Simulation summary

Within DFT-PBEsol, MgPbSe2 (Pmc21) (remark: without LO-TO splitting) is found to have a highest zone-center phonon frequency of 291 cm-1. Within SevenNet-0 (machine-learned potential), Ca2AlBiO6 (I4/m) (remark: without LO-TO splitting) is found to have a highest zone-center phonon frequency of 667 cm-1. Li2PbF6 (lithium hexafluoroplumbate(IV)) (P-31m) was studied in DFT-PBEsol (remark: without LO-TO splitting), where its highest zone-center phonon frequency equals 494 cm-1. Sc2H2ClBr3 (P3m1) was studied in PET-MAD-S 1.6+D3(BJ) (machine-learned potential) (remark: without LO-TO splitting), where its highest zone-center phonon frequency equals 1111 cm-1. Within PET-OMat-S (machine-learned potential), Fe6PtCo (P-6m2) (remark: not the ground state; without LO-TO splitting) is found to have a highest zone-center phonon frequency of 279 cm-1. AgCu2Zn (P4/mmm) was studied in PET-OMat-S (machine-learned potential) (remark: without LO-TO splitting), where its highest zone-center phonon frequency equals 203 cm-1. Ga2Rb2As2O (C2/m) was studied in DFT-PBEsol (remark: without LO-TO splitting), where its highest zone-center phonon frequency equals 614 cm-1. Within DFT-PBEsol, Mn5GaAl4 (P4/mmm) (remark: without LO-TO splitting) is found to have a highest zone-center phonon frequency of 345 cm-1. Ti3Ta2Si4 (P21/c) was studied in PET-OMAD-S (machine-learned potential) (remark: without LO-TO splitting), where its highest zone-center phonon frequency equals 494 cm-1. NaMg2AlSe4 (I-42m) was studied in PET-OMat-S (machine-learned potential) (remark: without LO-TO splitting), where its highest zone-center phonon frequency equals 344 cm-1. Pt3Pd7 (Amm2) was studied in PET-OMat-S (machine-learned potential) (remark: without LO-TO splitting), where its highest zone-center phonon frequency equals 205 cm-1. ZnAu3Sc4 (P4/mmm) was studied in MACE-MPA-0 (machine-learned potential) (remark: without LO-TO splitting), where its highest zone-center phonon frequency equals 195 cm-1. Sn3CuAg8 (P3m1) was studied in SevenNet-0 (machine-learned potential) (remark: without LO-TO splitting), where its highest zone-center phonon frequency equals 187 cm-1. Within PET-OMat-S (machine-learned potential), PtFe6Mn (Pmm2) (remark: without LO-TO splitting) is found to have a highest zone-center phonon frequency of 292 cm-1. Within DFT-PBEsol, Cu3MoTe4 (P-43m) (remark: without LO-TO splitting) is found to have a highest zone-center phonon frequency of 244 cm-1. NiZr4Si4 (C2/m) was studied in PET-OMat-S (machine-learned potential) (remark: without LO-TO splitting), where its highest zone-center phonon frequency equals 400 cm-1. Within r2SCAN+rVV10, Pb2KF5 (I4/mmm) (remark: without LO-TO splitting) is found to have a highest zone-center phonon frequency of 391 cm-1. SnB2O3F2 (P31m) was studied in DFT (LDA) (remark: without LO-TO splitting), where its highest zone-center phonon frequency equals 1021 cm-1. Y5SiSe4 (I4/m) was studied in DFT-PBEsol (remark: without LO-TO splitting), where its highest zone-center phonon frequency equals 324 cm-1. Within rVV10, C6H12N4O8Si (P-1) (remark: without LO-TO splitting) is found to have a highest zone-center phonon frequency of 3218 cm-1. Within DFT-PBEsol, Ba3Mg2Cu2Sb4 (P-3m1) (remark: without LO-TO splitting) is found to have a highest zone-center phonon frequency of 250 cm-1. Ga5Ti3 (Pmmm) was studied in SevenNet-l3i5 (machine-learned potential) (remark: without LO-TO splitting), where its highest zone-center phonon frequency equals 274 cm-1. Within SevenNet-l3i5 (machine-learned potential), Hf2MnSe4 (C2/m) (remark: without LO-TO splitting) is found to have a highest zone-center phonon frequency of 208 cm-1. Ta4PdCu (P4/mmm) was studied in DFT-PBEsol (remark: without LO-TO splitting), where its highest zone-center phonon frequency equals 213 cm-1.